{"formula": "neutral Zn atom interacting with a neutral Bi atom in vacuum", "case": "lowest electronic state found, classical scattering, repulsive part of the potential, vs. center-of-mass energy", "xc": "scalar-relativistic CCSD(T)", "remark": "not checked against measurements", "transport cross-section σ_tr at E = 100 eV [Å²]": 4.82, "transport cross-section σ_tr at E = 300 eV [Å²]": 3.14}
{"formula": "monoclinic HfO2", "sg": "P21/c", "case": "interstitial Ni, charge +3, spin 1/2, about C1 symmetry, nucleus: O with 1 Ni at 1.83 Å and 3 Hf at 2.18 to 2.22 Å, 1.83 Å from the atom with the most spin, the higher in isotropic coupling's size of 2 such", "xc": "r²SCAN on HSE06 geometries", "e²qQ/h for ¹⁷O [MHz]": -5.98, "Voronoi atomic spin population ρ [electrons]": -0.015}
{"formula": "gas-phase reaction SiMe3(nBu) → SiHMe3 + C4H8", "case": "C4H8: 1-butene", "xc": "ωB97M(2)//PBE0-D3(BJ)", "remark": "not checked against measurements", "one-step enthalpy of the transition state relative to the reactants at 298 K [kJ/mol]": 364.3}
{"formula": "neutral Be atom interacting with a neutral Ca atom in vacuum", "case": "lowest-energy state found, zero impact parameter, as a function of c.m. collision energy", "xc": "scalar-relativistic r²SCAN", "remark": "not checked against measurements", "distance of closest approach at 1 eV [Å]": 2.095, "distance of closest approach at 3 eV [Å]": 1.708, "distance of closest approach at 10 eV [Å]": 1.268, "distance of closest approach at 30 eV [Å]": 0.979, "distance of closest approach at 100 eV [Å]": 0.701, "distance of closest approach at 300 eV [Å]": 0.4599}
{"formula": "LiAg2Al", "sg": "No. 225", "case": "after r2SCAN structural relaxation", "xc": "hybrid DFT (HSE06)", "ballistic conductance per unit area across the (001) plane [×10¹⁵ S/m²]": 0.858, "ballistic conductance per unit area across the (110) plane [×10¹⁵ S/m²]": 0.845, "ballistic conductance per unit area across the (111) plane [×10¹⁵ S/m²]": 0.875}
{"formula": "4H-SiC(0001), with one H on each top Si atom", "case": "etch step (*C)3SiH + HCl(g) → (*C)3SiCl + H2(g) (HCl replacing H), 0.98 nm² cell", "xc": "r²SCAN+rVV10", "remark": "on the hexagonally stacked one of this polytype's two terraces; charges from the smooth valence density", "Bader charge on the reacting Si in the TS [e]": 2.68, "Bader charge on the reacting Cl in the TS [e]": -0.58}
{"formula": "the reaction Ru(EtCp)2* → Ru(EtCp)* + (EtCp)* on Ru(0001) precovered with 10.1 H per nm²", "case": "1.59 nm² cell", "xc": "harmonic transition-state theory on rev-vdW-DF2", "remark": "this method missed its lab check on clean surfaces' barriers; the search may have missed a lower arrangement of the layer; any barrier to entering the layer is left out; DFT didn't follow the whole path; may be too fast, as any rise to the separated fragments isn't counted", "log10(reaction probability per collision from the gas) at 300 °C, site blocking by the layer ignored": -6.0}
{"formula": "amorphous SiO2 with 4.1 OH per nm²", "case": "O atom (in a molecule with no bond to the surface; bonded to C; accepting 2 H bonds from O) of intact adsorbed acetone, coverage 0.69 per nm²", "xc": "HSE06 ΔSCF on r²SCAN+rVV10 geometries", "remark": "its lab check passed, but had no case like this; one small patch, and a learned potential made the glass; the surface is metastable, as it has a lower form; at best metastable, as a reacted form is lower", "O 1s XPS peak position on a binding-energy scale zeroed at the adsorbate-free surface's vacuum level and calibrated with one measured line [eV]": 538.53, "O 1s core-level shift with respect to the substrate line [eV]": 0.36}
{"formula": "amorphous indium gallium zinc oxide with an atomic ratio of In:Ga:Zn = 3:1:2", "case": "O atom (bonded to 2 In and 2 Zn; 3.12 Å from the defect) at interstitial H (charge +1; as a hydroxyl; nearest metals Zn at 2.4 Å, In at 2.5 Å, Ga at 2.6 Å, Ga at 2.9 Å and In at 2.9 Å)", "xc": "LAK on r²SCAN geometries", "remark": "such values missed their lab check; a learned potential made the glass; includes a lasting rearrangement of the glass", "¹⁷O quadrupole coupling C_Q (eQV_zz/h) [MHz]": 3.51}
{"formula": "ordered Hf0.5Zr0.5O2", "sg": "No. 7", "case": "Si–vacancy defect pair (Si_Hf–V_O), polar orthorhombic, layer-by-layer Hf/Zr ordering on (001), defect charge -2, O site (nearest neighbors: 2 Hf at 2.04–2.13 Å, 1 Zr at 2.17 Å)", "xc": "DFT (r2SCAN)", "remark": "such values missed their lab check, which had only other elements", "Zr 3d E_B(defective) − E_B(pristine) in the initial-state picture for an atom 3.0 Å from the defect centre [eV]": -0.19, "Zr 3d E_B(defective) − E_B(pristine) in the initial-state picture for an atom 3.2 Å from the defect centre [eV]": -0.88, "Zr 3d E_B(defective) − E_B(pristine) in the initial-state picture for an atom 4.2 Å from the defect centre [eV]": -0.42}
{"formula": "β-ZrF4(100) decorated with a single ZrF4 unit", "case": "reaction Zr(CH3)3* + F* → ZrF(CH3)3(g) at the added Zr atom (originally bonded to 6 F), surface unit cell of 1.54 nm²", "xc": "r²SCAN+rVV10", "remark": "not checked against measurements", "etch product desorption energy [eV]": 1.74}
{"formula": "an isolated pair of neutral B and Bi atoms", "case": "lowest electronic state found, relative to the separate atoms", "xc": "scalar-relativistic ωB97M-V", "remark": "not checked against measurements", "pair potential V(r) at r = 0.2 Å [eV]": 6617.4, "pair potential V(r) at r = 0.25 Å [eV]": 4133.3, "pair potential V(r) at r = 0.3 Å [eV]": 2729.4, "pair potential V(r) at r = 0.35 Å [eV]": 1860.4, "pair potential V(r) at r = 0.4 Å [eV]": 1311.6, "pair potential V(r) at r = 0.45 Å [eV]": 954.0}
{"formula": "bare TiSi2(001) in the C54 phase", "case": "bis(dimethylamino)dimethylsilane adsorbed, lateral cell area 1.57 nm², under 10 Pa of gas", "xc": "transition-state theory on r²SCAN+rVV10", "remark": "not checked against measurements; the slab has a lower form", "log10 of the equilibrium fractional coverage by the intact molecule at 250 °C, ignoring reactions": -3.9}
{"formula": "a single Ru adatom on Cu(111) with Co in a quarter of its top layer", "xc": "RPBE", "remark": "not checked against measurements; the added element's arrangement is assumed", "lowest hopping diffusion barrier [eV]": 0.838, "activation barrier for atomic exchange between the adatom and the surface layer [eV]": 1.007}
{"formula": "surface reaction CH3CC_ads → CH2CC_ads + H_ads on single-crystal W(110)", "xc": "RPBE//rev-vdW-DF2", "remark": "not checked against measurements", "ΔE_r (each adsorbed species calculated separately) [eV]": 0.23}
{"formula": "Re(0001) with 8.6 F per nm² on its terrace", "case": "etch step *ReO3 + *F → ReO3F(g) (the Re is an adatom, and takes F from the terrace), 1.05 nm² cell", "xc": "r²SCAN+rVV10", "remark": "other bonds change too", "ΔZPE of the barrier [eV]": -0.03, "ZPE correction to the reaction energy with products fully separated [eV]": -0.01}
{"formula": "AlN", "sg": "No. 186", "case": "periodically ordered alloy containing 1 B_Al per 6 Al lattice sites, wurtzite-type, uncharged Al5BN6 cell in space group P31m, under pure shear stress along [-12-10] on (10-10), remaining stresses relaxed", "xc": "DFT-PBEsol", "true stress in shear at 1.4% strain [GPa]": 1.89, "true stress in shear at 3.5% strain [GPa]": 4.69, "true stress in shear at 7% strain [GPa]": 9.05, "true stress in shear at 10.5% strain [GPa]": 12.8, "true stress in shear at 14% strain [GPa]": 15.8, "true stress in shear at 17.5% strain [GPa]": 17.8}
{"formula": "interstitial N at the coincidence interface of tetragonal MoSi2(110) with N-terminated WC-type TaN(0001)", "case": "1 solute per 0.71 nm², 4:9 surface unit cell match, twist angle 0.1°, TaN strain 2.8% and 2.5%", "xc": "DFT (r2SCAN)", "remark": "this method missed its lab check; an idealized interface, with no sites tried inside the TaN; the fracture surfaces are metastable; the host has moments that may be an artifact", "Rice-Wang embrittlement energy per solute atom, signed negative for embrittlers and positive for cohesion enhancers, solute ending up on the MoSi2 fracture surface [eV]": -0.49, "segregation-induced change in W_sep per unit area (solute staying on the MoSi2 fracture surface) [J m-2]": -0.11}
{"formula": "O-covered Mo(110) (0.50 ML, threefold sites, 2×1)", "case": "C atom (in C8H8O2Ru; bonded to H, 2 C and Ru; one of 2 alike) of reacted tricarbonyl(1,3-cyclohexadiene)ruthenium (split into C8H8O2Ru (on Mo and O) and CO (on Mo)), 0.89 nm⁻² coverage", "xc": "r²SCAN ΔSCF on r²SCAN+rVV10 geometries", "remark": "its lab check passed, but had no case like this; other products may be lower", "carbon 1s electron binding energy below the Fermi level after calibration against a single experimental peak [eV]": 283.69}
{"formula": "Ga2O3 (amorphous)", "case": "Ga atom (bonded to 4 O; 3.12 Å from the defect) at an O vacancy holding one H (charge +1; as H on metal; the missing O was bonded to 3 Ga; nearest metals Ga at 1.7 Å, Ga at 2.0 Å, Ga at 2.0 Å, Ga at 2.9 Å and Ga at 3.1 Å)", "xc": "HSE06 on r²SCAN geometries", "remark": "such values missed their lab check; a learned potential made the glass", "C_Q (e²qQ/h) of ⁷¹Ga [MHz]": 22.6}
{"formula": "Cu3Al", "sg": "No. 59", "case": "Cu-on-Al antisite defect (Cu_Al), a < b setting", "xc": "r²SCAN + dilute-defect thermodynamics", "remark": "not checked against measurements", "effective formation energy at 300 °C in the stoichiometric crystal [eV]": 0.37, "apparent defect formation energy at 300 °C, 0.2 at.% excess Al [eV]": 0.72, "apparent defect formation energy at 300 °C, 0.2 at.% excess Cu [eV]": 0.02}
{"formula": "O-vacancy defect near the interface of an amorphous Al2O3 film on amorphous In3GaZn2O8", "case": "at a depth of 0.4 Å in amorphous Al2O3 from interface 2, with 2 Al and 2 Zn nearest neighbors", "xc": "hybrid DFT (HSE06)", "remark": "one site in one model; one charge is only metastable; a lower structure may be missing; this method missed its lab check", "ε(+2/+1) − E_VBM, a-In3GaZn2O8 [eV]": 4.45, "CTL (+2/+1) depth below the a-In3GaZn2O8 CBM [eV]": -2.18, "ε(+2/+1) − E_VBM, a-Al2O3 [eV]": 4.94, "CTL (+2/+1) depth below the a-Al2O3 CBM [eV]": 0.50, "ε(+2/0) − E_VBM, a-In3GaZn2O8 [eV]": 3.33, "CTL (+2/0) depth below the a-In3GaZn2O8 CBM [eV]": -1.07}
{"formula": "Cl at a Si site of the [001] Σ5 (210) symmetric tilt grain boundary in C1 (CaF2-type) NiSi2", "case": "1 solute atom per 1.30 nm²", "xc": "DFT-PBEsol", "remark": "not checked against measurements; the cut leaves faces that lie above the crystal's plain ones", "Δ(2γ_int) per solute atom in the Rice-Wang model, solute at its most stable site on either fracture surface (negative = embrittling) [eV]": -2.52}
{"formula": "amorphous In-Ga oxide (In:Ga = 1:1)", "case": "H atom (nearest O at 0.968 and 2.16 Å; its O has Ga at 2.15 Å (which has 5 O), Ga at 2.17 Å (5 O), In at 2.31 Å (5 O)) at interstitial H (charge 0; as a hydroxyl; nearest metals Ga at 2.4 Å, Ga at 2.6 Å, In at 2.7 Å, In at 2.8 Å and Ga at 2.8 Å)", "xc": "DFT (r2SCAN)", "remark": "a learned potential made the glass; this form is never the stable one in HSE06", "N_s↑ − N_s↓ in the atom's PAW sphere [electrons]": -0.001}